Computed values

Crystal	Space group	Method	ε(0)	expt.
FeO	C2/m	PBEsol+U	19.5	FeO (NaCl type, Fm-3m): static permittivity = 14.2
As1 B1 F1 H4 N1 O4	Cc, monoclinic	r2SCAN and r2SCAN+rVV10	5.5	-
Er1 Na1 O8 S2	P2$_1$/m, monoclinic	r2SCAN	7.1	-
BeSiSb2	I-42d	r2SCAN and r2SCAN+rVV10	12.4	-
Cd1 Ga4 Sb4 Se1	R3m, rhombohedral	r2SCAN and r2SCAN+rVV10	15.1	-
YCu2O4	I41/a	r2SCAN and HSE06	11.4	-
N1 S3 Sm3	Pnma, orthorhombic	r2SCAN	18.6	-
Ag2Ga2Te3Se	C2	r2SCAN and r2SCAN+rVV10	11.8	-
Cu1 Ir1 O6 Sr1	C2, monoclinic	r2SCAN and HSE06	12.6	-
Cr1 Cu1 F6	R$\bar{3}$, rhombohedral	r2SCAN+U and HSE06	8.1	-
aluminum monoxycarbide (Al$_2$CO)	P$\bar{4}$m2, tetragonal	r2SCAN	10.8	-
C$_{10}$H$_{12}$Nd$_2$O$_{14}$	P$\bar{1}$, triclinic	r2SCAN and r2SCAN+rVV10	5.1	-
olivine-type lithium tetrachlorozincate	-	r2SCAN	8.2	-
silver(III) oxide (Ag$_2$O$_3$)	Fdd2, orthorhombic	r2SCAN	13.0	-
Ag3 Na1 O2	Ibam, orthorhombic	r2SCAN	8.0	-
Al1 Ba3 P3	Cmce, orthorhombic	r2SCAN and r2SCAN+rVV10	19.7	-